Calculated properties

1. amorphous GeSe network, reaction Ge-Ge + HCl → Ge-Cl + H-Ge of one molecule with one Ge-Ge bond, at one 2.52 Å bond picked as typical, with the attacked Ge bonded to 4 Ge, and the leaving Ge to 2 Se and 2 Ge at angles of 85°, 114° and 120° to the bond: transition-state theory on r2SCAN+rVV10 (remark: not checked against measurements; a learned potential made the glass; other bonds change too; may be several orders of magnitude too high; no tunnelling or back reaction) log10 of the rate constant in s⁻¹ (once the molecule is beside the bond, 25 °C) -8.1, log10 of the rate per bond in s⁻¹ (in equilibrium with the gas at 1 bar, 25 °C) -25.4
2. SiOCN (amorphous, 11 at% H, model formula Si40O40N18C10H14), reaction Si-O + HBr → Si-Br + H-O of one molecule with one Si-O bond, for one 1.63 Å Si–O bond chosen for its low-energy transition state, attacked Si coordinated by 4 O, leaving O by 2 Si, Si–O–Si angle 144°: transition-state theory on r2SCAN+rVV10 (remark: not checked against measurements; the glass is a bond-switching model; may be several orders of magnitude too high; rough, as the saddle's unstable mode wasn't resolved; no tunnelling or back reaction) log10 of the rate constant in s⁻¹ (once the molecule is beside the bond, 25 °C) -4.2, log10 of the rate per bond in s⁻¹ (in equilibrium with the gas at 1 bar, 25 °C) -4.2
3. inward diffusion of C at the ferromagnetic Ni(111) surface, 2.1 C atoms/nm², from its most stable site on the surface to that up to 2.15 Å deep: RPBE + harmonic transition-state theory on rescaled rev-vdW-DF2 geometries and vibrations (remark: the same calculation in rev-vdW-DF2 missed its lab check) log10 of the rate constant in s⁻¹ (200 °C) 5.8, log10 of the rate constant in s⁻¹ (300 °C) 7.0, log10 of the rate constant in s⁻¹ (400 °C) 7.9
4. H migration toward the Si-terminated (021) face of ZrSi2 from below, axes c < a < b, the most weakly bound atom of an adsorbed layer of 9.8 H atoms/nm² (6 per cell), with the others left on the surface, from its most stable site 2.58 to 5.16 Å deep to that up to 2.58 Å deep, no tunneling: rev-vdW-DF2 + harmonic transition-state theory (remark: not checked against measurements) log10 of the rate constant in s⁻¹ (200 °C) 10.6, log10 of the rate constant in s⁻¹ (300 °C) 11.0, log10 of the rate constant in s⁻¹ (400 °C) 11.4